Simulation summary

Crystal & Symmetry & Case & Theory & D(E) averaged from about 0.4 eV below to about 0.4 eV above E$_F$ [states/eV per atom] \\
\hline
C$_2$Ge$_2$TiV$_3$ & #156 & - & HSE06 & 0.397 \\
LaY3Te4 & Cmmm & neutral Y vacancy (site 2 of 2), 32-atom cell & r²SCAN & 0.544 \\